compound	system	theory	remark	dissociation energy D_0 [eV]
gas-phase fragmentation of CoF(CO)₃⁺ to F⁺ and neutral Co(CO)₃	-	ωB97M-V//ωB97X-D3(BJ)	not checked against measurements; a ground state's spin is unsure	13.78
removal of one neutral chlorine atom from YCl₂(SH)⁺ in vacuum to leave YCl(SH)⁺	-	ωB97M-V//ωB97X-D3(BJ)	not checked against measurements	2.38
gas-phase dissociation GaHMeCl⁺ → GaHMe⁺ + Cl	-	ωB97M-V//ωB97X-D3(BJ)	not checked against measurements	1.24
the gas-phase dissociation ZrF4(NHMe2)⁻ → ZrF3(NHMe2) + F⁻	-	ωB97M-V//ωB97X-D3(BJ)	not checked against measurements; the ion is at best metastable; a dipole-bound anion wouldn't show in this basis	3.32
gas-phase dissociation HfCl3(NMe2)⁻ → HfCl2(NMe2) + Cl⁻	-	ωB97M-V//ωB97X-D3(BJ)	not checked against measurements	2.33
the gas-phase dissociation AlH2(iPr)⁺ → AlH2⁺ + iPr	-	ωB97M-V//ωB97X-D3(BJ)	not checked against measurements	1.67
gas-phase fragmentation of PI₂⁺ to I⁺ and neutral PI	-	ωB97M-V//ωB97X-D3(BJ)	not checked against measurements	4.17
gas-phase dissociation Si(vinyl)F⁻ → SiF⁻ + C2H3	-	ωB97M-V//ωB97X-D3(BJ)	not checked against measurements	3.61
gas-phase dissociation GaMe(SH)⁺ → Ga(SH)⁺ + CH3	-	ωB97M-V//ωB97X-D3(BJ)	not checked against measurements	3.42
gas-phase fragmentation of Te(SiH₃)Cl⁺ to Cl⁺ and neutral Te(SiH₃)	-	ωB97M-V//ωB97X-D3(BJ)	not checked against measurements	7.04
gas-phase reaction HOCO⁻ → CO₂⁻ + H	parent molecule: hydroxyformyl radical	ωB97M-V//ωB97X-D3(BJ)	not checked against measurements	2.00
dissociation of TaCl₄(NC₄H₈)⁻ into TaCl₃(NC₄H₈) and Cl⁻ in the gas phase	ligand: pyrrolidino	ωB97M-V//ωB97X-D3(BJ)	not checked against measurements	2.34
the gas-phase dissociation MoO2H2⁻ → MoO2H⁻ + H	-	ωB97M-V//ωB97X-D3(BJ)	not checked against measurements	3.10
gas-phase dissociation HfCl3(NEtMe)⁻ → HfCl2(NEtMe) + Cl⁻	-	ωB97M-V//ωB97X-D3(BJ)	not checked against measurements	2.36
the gas-phase dissociation MoSF⁻ → MoF + S⁻	-	ωB97M-V//ωB97X-D3(BJ)	not checked against measurements; a ground state's spin is unsure	4.03
gas-phase dissociation Zr(CH2tBu)Cl3⁻ → ZrCl3 + CH2tBu⁻	-	ωB97M-V//ωB97X-D3(BJ)	not checked against measurements	4.08
the gas-phase dissociation Si(OEt)⁻ → Si⁻ + OEt	-	ωB97M-V//ωB97X-D3(BJ)	not checked against measurements; a structure keeps a stray imaginary mode	3.59
the gas-phase dissociation BBr2⁻ → BBr + Br⁻	-	ωB97M-V//ωB97X-D3(BJ)	not checked against measurements	1.08
dissociation of gas-phase NbCl⁺ into Nb⁺ and Cl	-	ωB97M-V//ωB97X-D3(BJ)	not checked against measurements; an atom's spin-orbit lowering may be too small	3.95
fragmentation of gas-phase HNiPr₂⁺ to CH₃⁺ and neutral CH₃CHNHCH(CH₃)₂	parent molecule: diisopropylamine	ωB97M-V//ωB97X-D3(BJ)	not checked against measurements	5.40
gas-phase dissociation IrCp(CO)⁺ → Ir(CO)⁺ + Cp	-	ωB97M-V//ωB97X-D3(BJ)	not checked against measurements	4.71
formation of TaH₂F₂⁺ by gas-phase elimination of atomic F from the rearranged molecular ion TaH₂F₃⁺	-	ωB97M-V//ωB97X-D3(BJ)	not checked against measurements	4.79
gas-phase dissociation TaCl4(OSiMe3)⁻ → TaCl4⁻ + OSiMe3	-	ωB97M-V//ωB97X-D3(BJ)	not checked against measurements; a ground state's spin is unsure	5.19
fragmentation of gas-phase Ga(SiH₃)₃⁺ to SiH₃⁺ and neutral Ga(SiH₃)₂	-	ωB97M-V//ωB97X-D3(BJ)	not checked against measurements	2.61
gas-phase fragmentation of HSCH₂CH₂SH⁺ to H⁺ and neutral HSCHCH₂SH	parent molecule: 1,2-ethanedithiol	ωB97M-V//ωB97X-D3(BJ)	not checked against measurements	8.84
the gas-phase dissociation Al(CF3)2⁺ (rearranged) → Al(CF3) + CF3⁺	-	ωB97M-V//ωB97X-D3(BJ)	not checked against measurements	5.46
gas-phase dissociation MeOH⁺ → CH3⁺ + OH	parent molecule: methanol	ωB97M-V//ωB97X-D3(BJ)	not checked against measurements	3.04
the gas-phase dissociation Mo(NtBu)F2⁻ → MoF2⁻ + NtBu	-	ωB97M-V//ωB97X-D3(BJ)	not checked against measurements; a ground state's spin is unsure	4.79
bond cleavage in isolated FeI(CO)⁻ giving FeI⁻ + CO	-	ωB97M-V//ωB97X-D3(BJ)	not checked against measurements; spin-contaminated	1.26
gas-phase dissociation AlCl2(hfac)⁻ → AlCl2⁻ + hfac	hfac: hexafluoroacetylacetonato	ωB97M-V//ωB97X-D3(BJ)	not checked against measurements	6.42
gas-phase dissociation GaCl(OiPr)⁺ → Ga(OiPr) + Cl⁺	-	ωB97M-V//ωB97X-D3(BJ)	not checked against measurements; the ion is at best metastable	7.66
removal of one neutral chlorine atom from MoCl(OH)⁺ in vacuum to leave Mo(OH)⁺	-	ωB97M-V//ωB97X-D3(BJ)	not checked against measurements	3.76